DFT results

zinc-blende AlAs [F-43m], interstitial H, net spin 1 μB at charge 0 and 0 μB at charge -1
functional: DD-r2SCAN
remark: one charge is never the lowest (negative U); such values missed their lab check
effective harmonic phonon energy of the q = 0 potential energy curve in the 0/-1 configuration coordinate diagram: 22 meV
lattice relaxation energy in charge state -1, starting from the relaxed structure of charge state 0: 0.94 eV
mean number of phonons emitted (Huang–Rhys factor) on relaxing in charge state -1 from the charge 0 geometry: 38
effective harmonic phonon energy of the q = -1 potential energy curve in the 0/-1 configuration coordinate diagram: 24 meV
emission FWHM at 0 K for electron capture in charge state 0: 0.34 eV